At the SevenNet-l3i5 (machine-learned potential) level, the Ti5In4Al (110) surface in P4/mmm, no. 123 (t_film = 8.3 Å) shows a specific surface energy of 1.13 J m⁻².
According to r²SCAN+D3(BJ)+SOC, the RuIn3 (100) surface in P4_2/mnm, no. 136 (t_film = 14.0 Å) (remark: doubtful: it includes the strain energy of another functional's geometry) has a specific surface energy of 1.74 J m⁻².